Al₅Ni₂Pt₂Ru in P4mm, tetragonal / HISS / electronic density of states near the Fermi level (within about 0.4 eV): 0.242 states/eV per atom
ordered PtS₀.₂Se₁.₈ in P3m1, trigonal, Va_{Se}⁰ center (site 9 of 9), 60-atom cell / DFT (r2SCAN) / electronic density of states near the Fermi level (within about 0.4 eV): 0.212 states/eV per atom